DFT results

optB88-vdW//rev-vdW-DF2 predicts that the reaction RhCp(CO)2* → Rh(cyclo[CCHCHCHCH])(CO)2* + H* on Rh(111) precovered with 5.7 CO per nm² (1.57 nm² surface supercell) (remark: the same calculation in rev-vdW-DF2 missed its lab check on clean surfaces' barriers; a ligand is bound by another atom than usual; an adsorbate's ring lies on the surface, and has nearly left its metal; the barrier may be too high, as the path starts above the reactants' lowest state) has a reverse activation barrier from the separately adsorbed products of 1.35 eV.
RPBE//rev-vdW-DF2 predicts that the reaction SiCl2* → SiCl* + Cl* on Co/Si-terminated CoSi(100) precovered with 10.2 O per nm² (1.17 nm² cell) (remark: the surface itself rearranges; the layer rearranges into a lower form than its reference; an adsorbed state may be short-lived; the saddle has no imaginary mode on a rigid slab; counts from the reactant's rearranged layer; may include a further rebuilding of the surface; the top lies below the separated reactants or products) has a reverse activation barrier from the separately adsorbed products of 0.25 eV.
optB88-vdW//rev-vdW-DF2 gives the reaction dmap* → CH3N(CH3)CH2C(CH3)O* + H* on Al/Ni-terminated NiAl(110) precovered with 6.4 O per nm² (0.94 nm² cell, dmap: 1-dimethylamino-2-propoxide) (remark: the same calculation in rev-vdW-DF2 missed its lab check on clean surfaces' barriers; the surface itself rearranges; the layer rearranges into a higher form than its reference, and a lower one may exist; the barrier may be too high, as the path starts above the reactants' lowest state; the search may have missed a lower arrangement of the layer) a reverse activation barrier from the separately adsorbed products of 0.65 eV.
rev-vdW-DF2 gives the reaction Si3H8* → SiH3SiHSiH3* + H* on Si-terminated tetragonal WSi2(112) precovered with 4.8 CH3 per nm² (1.24 nm² cell) (remark: this method missed its lab check on clean surfaces' barriers; the layer rearranges into a higher form than its reference, and a lower one may exist; the barrier may be too high, as the path starts above the reactants' lowest state; the surface itself rearranges) a reverse activation barrier from the separately adsorbed products of 1.22 eV.